First-principles data

trigonal ordered Ga$_{0.875}$Al$_{0.125}$S in P3m1, uniaxially strained by -0.5% along [11$\bar{2}$0]; DD-RSH-CAM; computed lowest direct bandgap 3.322 eV